First-principles data

formula  symmetry  system  functional  remark  result
Co2NiSi3P6  C2, monoclinic  at a pressure of 4 GPa  r²SCAN  -  softest optical mode frequency at q = 0 (negative if unstable) 52.09 cm^-1
ordered GaTe0.5S0.5  P-3m1, trigonal  shear strain of +6.75% between the [1-100] and [0001] directions  LDA  -  softest optical mode frequency at q = 0 (negative if unstable) 12.25 cm^-1
MgZnSi2Sb4  I-4  -  HSE12s  -  theoretical minimum vertical band gap 1.228 eV
MgZn3SeSTe2  Pm, monoclinic  -  mBJ  -  theoretical band gap Eg 2.23 eV
Zr2S3Se  P-3m1  -  r²SCAN  -  theoretical band gap Eg 0.88 eV
MnHgSeTe  P3m1, trigonal  -  LDA  not the ground state  electronic density of states near the Fermi level (within about 0.2 eV) 0.189 states/eV per atom; spin polarization ratio near the Fermi energy -52.77 %; maximum local spin moment 4.176 μ_B
Ge11C  P3m1, trigonal  -  r²SCAN  -  softest optical mode frequency at q = 0 (negative if unstable) 42.94 cm^-1
SiPtO4  P2/m  -  r²SCAN  doubtful  V/N 9.4 A^3/atom
TaPtTl  F-43m  -  GGA-PBEsol  -  electron band mass 0.70 m_0
Ba2GeSe4  Ama2, orthorhombic  -2.4% isotropic strain within the (001) plane  GGA-PBEsol  without LO-TO splitting  highest Γ-point phonon frequency 273 cm^-1
SrLaAu4  Cmmm  -  vdW-DF  -  electronic density of states near the Fermi level (within about 0.4 eV) 0.579 states/eV per atom
Ag2InGaSe2Te2  C2, monoclinic  -  r²SCAN  without LO-TO splitting  highest Γ-point phonon frequency 223 cm^-1
ZrNbN2  Pmma, orthorhombic  -  r²SCAN  -  heat of formation -1.56 eV/atom
ScPdGa  P-6m2  -  PET-OMat-S (machine-learned potential)  -  softest optical mode frequency at q = 0 (negative if unstable) 90.06 cm^-1
TiNb3  Immm, orthorhombic  -  OFR2  -  electronic density of states near the Fermi level (within about 0.2 eV) 1.517 states/eV per atom; average Fermi velocity 3.518 10⁵ m/s
CaLaYAg  P4mm  -  optPBE-vdW  -  softest optical mode frequency at q = 0 (negative if unstable) 66.77 cm^-1